Crystal & System & Method & Remark & Isotropic hyperfine interaction with the ²⁹Si nucleus [MHz] & Silicon-29 dipolar hyperfine coupling constant (A∥ − A_iso)/2 [MHz] \\
\hline
elemental silicon-I & Ga–vacancy pair, charge -1, spin 1, about C3v symmetry, nucleus: Si with 4 Si at 2.36 to 2.37 Å, 3.98 Å from the atom with the most spin, mean of 3 alike & hybrid DFT (HSE06) & the isotropic part lacks core polarization & -10.3 & -1.63 \\